DFT results

Compound	Space group	System	Method	Remark	Result	experiment
Cu₂SSe	#156	ε = +1.5% along [0001], all other strain components zero	PBE	-	N(E) within ~0.4 eV of EF 0.353 states/eV per atom; elastic strain energy 1.503 meV per atom; applied uniaxial stress (σ > 0 for tension) 1.888 GPa	-
NiPd₄Pt₃Si₈	#6	-	r²SCAN	-	N(E) within ~0.4 eV of EF 0.240 states/eV per atom	-
Al₂TiHf₃C₂	#187	-	PBE	-	N(E) within ~0.4 eV of EF 0.346 states/eV per atom	-
CoWP	Pnma	at 3 GPa	LDA	-	N(E) within ~0.4 eV of EF 0.602 states/eV per atom	-
NiAgIn	P3m1	-	r²SCAN	-	N(E) within ~0.4 eV of EF 0.481 states/eV per atom	-
MnS2	Pa-3	spins ferromagnetic	LDA	-	N(E) within ~0.4 eV of EF 0.746 states/eV per atom; spin polarization near the Fermi level -89.87 %; largest atomic spin magnetic moment 1.037 Bohr magnetons	MnS2 (pyrite, Pa-3): ordered moment = 5 μB (for Mn)
GaSb	#205	-	LDA	-	N(E) within ~0.4 eV of EF 0.183 states/eV per atom	-
InSb	#71	-	LDA	-	N(E) within ~0.4 eV of EF 0.416 states/eV per atom	-
NbHf₃Se₈	#12	-	LDA	doubtful	N(E) within ~0.4 eV of EF 0.321 states/eV per atom	-
NbTa₇C₈	#12	-	r²SCAN+D3(BJ)	-	N(E) within ~0.4 eV of EF 0.307 states/eV per atom	-
Al₁₀WNb	#149	(0001)-plane biaxial strain: +1.5%, cell clamped out of plane	revTPSS	doubtful	N(E) within ~0.4 eV of EF 0.316 states/eV per atom	-
TiNiSi-type CoMnSi	-	sheared by +3% between the [010] and [100] axes	PBE	-	N(E) within ~0.4 eV of EF 0.652 states/eV per atom; spin polarization near the Fermi level -24.73 %; largest atomic spin magnetic moment 2.927 Bohr magnetons; elastic strain energy 3.735 meV per atom; shear component of the stress tensor 3.320 GPa	unstrained CoMnSi (TiNiSi type, Pnma): ordered moment = 3 μB (for Mn, approximate)
Re₂Nb₂Se₇Te	#6	(001) biaxial strain, ε = +1.5%	optB88-vdW	-	N(E) within ~0.4 eV of EF 0.565 states/eV per atom	-
Sr2FeO3Cl	P4/nmm	no spin	PBE	doubtful	N(E) within ~0.4 eV of EF 0.605 states/eV per atom	-
NiCoRu₂Si₈	#8	ε = +2% along [010], all other strain components zero	PBEsol	-	N(E) within ~0.4 eV of EF 0.322 states/eV per atom; elastic strain energy 4.256 meV per atom; applied uniaxial stress (σ > 0 for tension) 4.989 GPa	-
Pb₄Sn₂C₃Ge₃	#156	-	WC	-	N(E) within ~0.4 eV of EF 0.324 states/eV per atom	-